Calculated properties

Pb2CdS3 in P-3m1 by MACE-MPA-0 (machine-learned potential) => volume 25 Å³ per atom
MnPtAgPb in F-43m, No. 216 by SevenNet-0 (machine-learned potential) => volume 19 Å³ per atom
tellurium(II) iodide in P42/mnm, No. 136, at 1 GPa by SevenNet-0+D3(BJ) (machine-learned potential) (remark: doubtful: it relaxed to a cell whose proportions differ from the given one's by over 8%) => volume 39 Å³ per atom
yttrium monobromide in P-3m1, No. 164 by r2SCAN+D3(BJ) => volume 31 Å³ per atom